Computed values

## Bi2Se2IBr in Pm, ε_[001] = +2.4%, uniaxial
HSE06+D3 results
distance from iodine to the furthest atom in its first coordination sphere: 3.352 Å
average lateral strain: -0.922 %

## BaMn2Sb2 in Fmmm
DFT (PBEsol) results
magnetization M: 1.48 μB/atom